DFT results

| compound | symmetry | case | method | remark | CBM depth below vacuum [eV] |
|---|---|---|---|---|---|
| (100) orthorhombic InB4Sb5 surface | Imm2 | 7.5 Å film | HSE06 hybrid DFT | doubtful: this k-mesh is coarse for a metal | 4.2 |